Computed values

| formula | case | theory | remark | adsorption energy, negative when adsorption is favourable [eV] |
|---|---|---|---|---|
| HCl on clean Ir(111) | coverage 0.98 per nm², intact | RPBE | the same calculation in r2SCAN+rVV10 missed its lab check; at best metastable, as a reacted form is lower in r2SCAN+rVV10 | -0.02 |